Simulation summary

CuPt-ordered Ga2PAs, pressurized to 1 GPa / GW (G0W0 from PBE) / calculated VBM–CBM gap: 1.9 eV; vs experiment: GaP0.5As0.5 (alloy, F-43m) at ambient pressure: band gap = 2.05 eV
SnGeSeTe (space group P2_1/m) / vdW-DF3-opt1 / calculated VBM–CBM gap: 0.4 eV